Computed values

Formula; Symmetry; System; Theory; Remark; Result
bare AlN (10-10) substrate; -; "N atom (bonded to 2 H and N, and to Al of the surface; donating an H bond to N; one of 2 alike) of intact adsorbed N2H4, at a coverage of 1.08/nm²"; PBEsol ΔSCF on r2SCAN+rVV10 geometries; not checked against measurements; ΔEB(N 1s) relative to N coordinated by 2 H and one N in N2H4 gas 0.51 eV
rutile TiO2 supercell (8 formula units) containing 1 oxygen vacancy and 2 Nd substituting for Ti; -; most stable configuration found, cell and ions fully relaxed, P1 symmetry, ideal rutile axes (a ≤ b); LDA; "the same calculation in r2SCAN+rVV10 missed its lab check; the rutile cell is partly reconstructed; undoped rutile TiO2 comes out much too soft"; "soft-mode frequency ωs in the b direction 326 cm⁻¹; ratio of the soft-mode dielectric strength to the ionic permittivity along b 0.13"
cubic Sc2O3; Ia-3; F on O's site, net spin 0 μB at charge +1 and 1 μB at charge 0; r²SCAN; such energies were too low in their lab check; "vertical optical ionization energy, electron to the conduction band, initial charge state 0 1.20 eV; vertical luminescence energy for valence-band hole capture, initial defect charge 0 3.24 eV"
InSb-I; -; I_Sb center, atoms exchanged with reservoirs of the pure elements; HSE06; "an unsure finite-size correction; not checked against measurements"; "defect formation energy with EF halfway between the VBM and CBM 0.17 eV; thermodynamically stable charge state at EF = E_VBM + Eg/2 2 e; ΔEf(q = +2) with the Fermi energy at the VBM -0.19 eV"
In-Ga-Zn oxide (amorphous, 3:2:1 metal atomic ratio); -; "Ga atom (bonded to 4 O; 2.84 Å from the defect) at an O vacancy holding two H (charge 0; as two H on metals; the missing O was bonded to 1 In, 1 Ga and 1 Zn; nearest metals Ga at 1.8 Å, Zn at 1.9 Å, In at 2.2 Å, Ga at 3.2 Å and Ga at 3.5 Å)"; r²SCAN; "not checked against measurements; a learned potential made the glass; with the core hole its sign may differ"; "Ga 1s binding energy shift without final-state effects, relative to the Ga average in the defect-free film 0.18 eV; Ga 1s binding energy shift in the initial-state approximation, relative to the same atom without the defect -0.10 eV"
rearranged form of amorphous SiO2 with F; -; one impact of a neutral 25 eV F atom, incident along the normal, on a line that passes 0.56 Å from F 1.4 Å below the top and 0.92 Å from Si 2.3 Å below the top, slab at 0 K, depths below the host's highest atom, negative above it; r2SCAN molecular dynamics; "one trajectory, not a mean; a learned potential made the glass"; "distance between the projectile and the closest atom at time 41.7 fs 1.87 Å; distance between the projectile and the closest atom at time 100.2 fs 1.74 Å; distance between the projectile and the closest atom at time 143.5 fs 1.63 Å; distance between the projectile and the closest atom at time 160.8 fs 1.57 Å; distance between the projectile and the closest atom at time 220.7 fs 1.61 Å"
CH3C(CH3)CH3 on Si-terminated tetragonal WSi2(112) with 14.5 preadsorbed Si atoms/nm²; -; A = 1.24 nm²; optB88-vdW//rev-vdW-DF2; "the same calculation in rev-vdW-DF2 missed its lab check on clean surfaces; the surface itself rearranges; the layer rearranges into a lower form than its reference; an adsorbed state may be short-lived; the search may have missed a lower arrangement of the layer"; "formation energy relative to CH4(g) and H2(g) 1.09 eV; adsorption energy penalty vs. the clean surface (positive = weaker binding) -0.06 eV"
bare Ge(100), with buckled dimers (p(2×2)); -; "surface Ge atom (bonded to 2 Ge, and to O of the adsorbate; 0.8 Å below the adsorbate-free surface's top heavy atom) beside adsorbed atomic O, coverage 0.78 per nm²"; r2SCAN ΔSCF on r2SCAN+rVV10 geometries; "a 3p hole stands in for the 3d one; a bond of the surface opens"; initial-state contribution to the substrate-referenced germanium 3d5/2 binding-energy shift 0.68 eV
reaction Si2H6* → 2 SiH3* on Ni/Si-terminated NiSi(010) (axes b < a < c); -; -; harmonic transition-state theory on rev-vdW-DF2; "this method missed its lab check on barriers; a pose with a barely broken bond is lower"; 300 °C reverse rate constant per site at unit coverages, log10(k/s⁻¹) 5.8
amorphous ternary oxide containing indium and gallium in a mole ratio of 3 to 1; -; "In atom (bonded to 6 O; 3.30 Å from the defect) at an O vacancy (charge +2; the missing O was bonded to 3 In and 1 Ga; nearest metals In at 1.9 Å, In at 2.2 Å, Ga at 2.4 Å, In at 2.6 Å and In at 3.3 Å)"; r²SCAN; "not checked against measurements; a learned potential made the glass; without the cell's charged background, about 0.2 eV higher per unit of positive charge; with the core hole its sign may differ"; "In 1s binding energy shift without final-state effects, relative to the In average in the defect-free film 0.31 eV; In 1s binding energy shift in the initial-state approximation, relative to the same atom without the defect 0.35 eV"
amorphous In-Ga oxide (In:Ga = 1:2); -; "O atom (bonded to 2 In and 2 Ga; to 2 In and 1 Ga without the defect; 3.20 Å from the defect) at an O vacancy (charge 0; the missing O was bonded to 2 In and 1 Ga; nearest metals Ga at 1.6 Å, In at 1.7 Å, In at 2.7 Å, In at 2.9 Å and Ga at 3.4 Å)"; r²SCAN; "such values missed their lab check; a learned potential made the glass"; "¹⁷O quadrupolar coupling constant C_Q 2.64 MHz; EFG tensor asymmetry 0.55"
baddeleyite-type HfO2; -; W_Hf–H_i complex, charge 0, spin 1/2, about C1 symmetry, nucleus: Hf with 7 O at 2.04 to 2.25 Å, 3.31 Å from the atom with the most spin; HSE06; -; "local spin population from Voronoi analysis 0.001 electrons; d contribution to the site's PAW-sphere spin magnetisation 0.001 electrons"
ZrHfO4; Pc; Si_Hf–Si_Hf complex, polar orthorhombic phase, Hf and Zr in alternate (001) planes, charge +1, spin 1/2, about C1 symmetry, nucleus: O with 1 Si at 1.81 Å and 2 Zr at 2.33 to 2.66 Å, with the most spin; HSE06; a lower, rearranged state exists; "a_iso(¹⁷O) -50.6 MHz; anisotropic part b of the ¹⁷O hyperfine interaction (A∥ = a_iso + 2b) -114 MHz; ¹⁷O quadrupole coupling constant -10.4 MHz; asymmetry parameter of the electric-field-gradient (EFG) tensor 0.60; local spin population from Voronoi analysis 0.717 electrons; s contribution to the site's PAW-sphere spin magnetisation 0.012 electrons"
bond scission of adsorbed CF2O that gives CFO* and F* on rhodium (100); -; -; harmonic transition-state theory on RPBE//rev-vdW-DF2; the reactant is unbound in this method, so this means little; "log10 kf(200 °C) in s⁻¹ 11.8; log10 kf(300 °C) in s⁻¹ 12.0; log10 kf(400 °C) in s⁻¹ 12.2"
rutile TiO2; -; Cr_Ti center, charge 0, spin 1, about C2 symmetry, nucleus: O with 2 Ti at 1.90 to 2.01 Å and 1 Cr at 1.93 Å, 1.93 Å from the atom with the most spin, mean of 2 alike; HSE06; -; "a_iso(¹⁷O) 2.35 MHz; anisotropic part b of the ¹⁷O hyperfine interaction (A∥ = a_iso + 2b) -2.03 MHz; ¹⁷O quadrupole coupling constant -2.77 MHz; asymmetry parameter of the electric-field-gradient (EFG) tensor 0.72; local spin population from Voronoi analysis 0.006 electrons; s contribution to the site's PAW-sphere spin magnetisation -0.001 electrons"
the reaction CH3CH* → CH2CH* + H* on Al/Cu-terminated θ-CuAl2(101); -; -; harmonic transition-state theory on r2SCAN+rVV10//rev-vdW-DF2; the same calculation in rev-vdW-DF2 missed its lab check on barriers; "log10 kf(200 °C) in s⁻¹ 2.3; log10 kf(300 °C) in s⁻¹ 4.1; log10 kf(400 °C) in s⁻¹ 5.4; 300 °C reverse rate constant per site at unit coverages, log10(k/s⁻¹) 2.5"
sphalerite ZnTe; -; Vac_Zn center, total magnetic moment 0 μB for q = 0 and 1 μB for q = -1; HISS; "the spin is unsure; this method missed its lab check"; "(-/0) level relative to the valence band maximum 0.46 eV; (-/0) level's depth below the conduction band minimum 2.17 eV"
bare (1-102) surface of α-Al2O3; -; "C atom (in C2H3O2; bonded to 3 H and C) of reacted acetic acid (split into C2H3O2 (on Al) and H (on O)), at a coverage of 0.82/nm²"; PBEsol ΔSCF on r2SCAN+rVV10 geometries; "not checked against measurements; other products may be lower"; ΔEB(C 1s) relative to C coordinated by 3 H and one C in AcOH gas -0.76 eV
zinc-blende ZnSe; F-43m; In on Zn's site, charge +1, no free-carrier scattering, 1e20 defects/cm³; PBEsol (partly with r2SCAN force constants) + T-matrix and Boltzmann transport; "the same calculation in r2SCAN missed its lab check on dopants that give free carriers; the defect's scattering is probably a little low"; "mode-averaged phonon-defect scattering rate at 0.5 THz with only the interatomic force constants (IFCs) perturbed 0.010 ns⁻¹; mode-averaged phonon-defect scattering rate at 1 THz with only the interatomic force constants (IFCs) perturbed 0.22 ns⁻¹; mode-averaged phonon-defect scattering rate at 1.5 THz with only the interatomic force constants (IFCs) perturbed 2.7 ns⁻¹; mode-averaged phonon-defect scattering rate at 2 THz with only the interatomic force constants (IFCs) perturbed 21 ns⁻¹; mode-averaged phonon-defect scattering rate at 3 THz with only the interatomic force constants (IFCs) perturbed 3.9 ns⁻¹"
reaction IrCp(CO)2* → Ir(CO)2* + (Cp)* on Ir(111) precovered with 5.6 CO per nm²; -; A = 1.61 nm²; harmonic transition-state theory on rev-vdW-DF2; "this method missed its lab check on clean surfaces' barriers; may be too fast, as any rise to the separated fragments isn't counted"; log10 of the reactive sticking coefficient at 300 °C, neglecting site blocking by the layer 0.0
activated complex in the gas-phase protolytic reaction between Hf(CH3O)3(OH) and H2O that yields Hf(CH3O)2(OH)2 and CH3OH; -; on the singlet potential energy surface; ωB97X-D3(BJ); -; "forming H–O bond length 1.18 Å; H–O Mayer bond order (forming bond) 0.50"
amorphous In-Ga-Zn oxide (In:Ga:Zn = 1:2:1); -; "Zn atom (bonded to 4 O; 2.88 Å from the defect) at interstitial H (charge -1; as H on metal; nearest metals Zn at 1.6 Å, Zn at 1.8 Å, Zn at 2.9 Å, In at 3.3 Å and Ga at 3.5 Å)"; HSE06 on r2SCAN geometries; "such values missed their lab check; a learned potential made the glass; usually not the lowest form at this charge; includes a lasting rearrangement of the glass; the sign means little, as η is near 1"; ⁶⁷Zn quadrupole coupling C_Q (eQV_zz/h) 21.3 MHz
polar orthorhombic (Pca21) Hf0.75Zr0.25O2 with Ca on 6.25% of the cation sites and compensating vacancies on 3.12% of the O sites; -; mechanically free, single SQS configuration Hf23Zr7Ca2O62, uniform polarization flip, spacer layers turn polar and polar layers turn into spacers; HSE06 on r2SCAN+rVV10 geometries; -; theoretical VBM–CBM gap (at the transition state) 5.25 eV
clean Si0.5Ge0.5(100)-p(2×2) with buckled dimers; -; "O atom (in C4H10AlO; bonded to C and Al, and to Si of the surface) of reacted AlMe2(OiPr) (split into C4H10AlO (on Ge and Si) and CH3 (on Si)), at a coverage of 0.82/nm²"; r2SCAN ΔSCF on r2SCAN+rVV10 geometries; "not checked against measurements; one random arrangement of the alloy; other products may be lower"; "chemical shift ΔEb of the O 1s photoelectron line, taking O attached to C and Al in gas-phase AlMe₂(OiPr) as zero 1.27 eV; initial-state part of the O 1s shift (relative to O bonded to C and Al in gaseous AlMe2(OiPr)) 3.47 eV; final-state (screening) part of the O 1s shift (relative to O bonded to C and Al in gaseous AlMe2(OiPr)) -2.20 eV"
MnCl2 surface with (10-14) orientation; -; reaction Mn* + N2H4(g) → Mn(N2H4)* at a top Mn atom (originally bonded to 5 Cl), cell area 1.58 nm²; ωB97M-V//r2SCAN+rVV10; not checked against measurements; ΔE_rxn for the ligand-uptake step -1.12 eV
the aqueous cleavage of the Si-O bond of Si(OH)F2-OH by F⁻ with NH4⁺; -; 3 further explicit waters, etchant at 1 mol/L, its parts already together, associative path; ωB97M-V/SMD//B3LYP-D4; "this method missed its lab check; in ωB97M-V/SMD it lies below a neighboring minimum, so is no barrier from that side"; ΔG‡ of TS2 (2 H transfers) measured from the separated reactants at 25 °C 28.5 kJ mol⁻¹
(100)-oriented Si slab with a 2×1 reconstruction and every dimer atom singly terminated by F; -; one impact of a neutral 5 eV F atom, straight down the normal, aimed 1.31 Å off the Si atom sitting 2.5 Å below the top and 0.63 Å off the Si atom sitting 3.9 Å below the top, slab at 0 K; r2SCAN+rVV10 on r2SCAN geometries; "not checked against measurements; one trajectory, not a mean"; permanent energy change from the F impact (relaxed slab with the F and any ejected species at rest, vs. untouched slab and free projectile) -2.23 eV
Ru2Al3; I4/mmm; dissolved Ta, rich limits set by the pure elements or spontaneous vacancies, ignoring other compounds; r²SCAN; "this method missed its lab check; this route is in doubt"; "equilibrium activation energy for diffusion by the Ru vacancy mechanism, relative to its most stable site (Ru-rich limit) 9.10 eV; Q (V_Al mechanism, equilibrium, Ru-rich, from the most stable site) 3.47 eV; Q (V_Ru mechanism, equilibrium, Al-rich, from the most stable site) 4.00 eV; equilibrium activation energy for diffusion by the Al vacancy mechanism, relative to its most stable site (Al-rich limit) 4.74 eV"
interface-adjacent O vacancy in the SiO2/4H-SiC(1-100) heterostructure; -; 2.0 Å into the amorphous SiO2 from interface 1, at a site bonded to 2 Si, Fermi level at the VBM of 4H-SiC, against O2 molecules; r²SCAN; "one site in one model; the carrier is trapped on other atoms nearby; not checked against measurements"; E_f (q = -1) 8.13 eV
polar orthorhombic (Pca21) HfO2 with Ba on 6.25% of the cation sites and W on 6.25% of the cation sites; -; stress-free, one quasi-random Hf28Ba2W2O64 cell, single domain, axis 1 the long one and 3 along the polarization as counted from fluorite; r2SCAN+rVV10; "not checked against measurements; uncertain, as one strain is very soft"; "d33 piezoelectric coefficient -3.3 pm/V; d31 piezoelectric coefficient -7.8 pm/V; d32 piezoelectric coefficient -0.5 pm/V; d15 piezoelectric coefficient -3.8 pm/V; d24 piezoelectric coefficient 7.8 pm/V"
MoP; P-6m2; unsupported (10-10) film with a thickness of 1.12 nm, made, asymmetric slab of 8 atomic layers, ordered O adlayer (9.7 atoms/nm²) on the P-terminated top surface; RPBE on rescaled r2SCAN geometries; not checked against measurements; oxygen adsorption energy ΔE_ads per adatom (referenced to ½ O2, negative if favorable, without zero-point correction) -1.69 eV
m-ZrO2; -; Nb_Zr–Vac_O complex, charge 0, spin 1/2, on the O site with 4 Zr at a mean 2.21 Å, about C1 symmetry, nucleus: Zr with 7 O at 2.05 to 2.27 Å, 3.57 Å from the atom with the most spin; DD-PBE0 on HSE06 geometries; "hardly checked against measurements for such a metal; the isotropic part lacks core polarization"; Zr-91 spin-dipolar hyperfine constant A_dip (A∥ = A_iso + 2A_dip) -0.40 MHz